Calculated properties

formula	symmetry	case	functional	result
Zr2Nb12N	P4mm	-	r2SCAN	theoretical density 8.22 g/cm3; ΔE vs. competing phases 27 meV/atom; atomization energy per atom 6.47 eV/atom; DOS at the Fermi level 1.22 per eV per atom
EuBe8As2P4	#71	-	HSE06	theoretical Eg 0.2 eV
Rb4HgGa12Sb6P4	#217	-	r2SCAN	K0 53 GPa
As2SeS2	#14	-	strained cells' stresses (r2SCAN+rVV10)	AMSET input longitudinal modulus 40 GPa
YCuZnAsP	#156	(11-20) face	r2SCAN	surface energy per unit area 1.0 J m⁻²
Li4ZnGa2	Cmcm	-	r2SCAN, Reuss's bound at 300 K	bulk modulus in the Reuss approximation at T = 300 K from the r2SCAN meta-GGA 36.3 GPa
NaCu2AsSe4	I-42m	-	HSE06	theoretical direct gap Eg^dir 1.25 eV
Cd2GaF7	P21/c	-	HSE06 with spin-orbit coupling where it matters, at 300 K	density of states effective mass for electrons mde with the HSE06 hybrid functional 0.43 m_0
Be10O7N2	#160	temperature: 300, grain: 20	r2SCAN	lattice thermal conductivity along the c axis at 300 K (BTE, r2SCAN) 62.09 W/m-K
Ta5Ir3O	#193	-	r2SCAN	volume 15 Å3/atom
NaHCl2	#166	-	r2SCAN+rVV10	formation energy from the elements -1.4 eV/atom
NiZnGa4	#123	(102) face, spin-paired calculation	PBEsol	surface energy per unit area 0.8 J m⁻²